DFT results

compound, system, functional, "average N–Si bond length (3 bonds of the defect N, 64-site supercell, single k-point) [Å]"
Si, "N_Si-Te_Si associate, trigonal C_3v center, charge q = +1", PBEsol at r2SCAN's lattice, 1.840